DFT results

Calculations on Ge3W4S11 (space group P-3) with r2SCAN+rVV10 yield a formation energy from the elements of -0.7 eV/atom.
Calculations on ZrTa2C3 (space group Immm, orthorhombic) with anisotropic Eliashberg theory in r2SCAN yield a Tc (anisotropic Eliashberg, r2SCAN) of 6.9 K.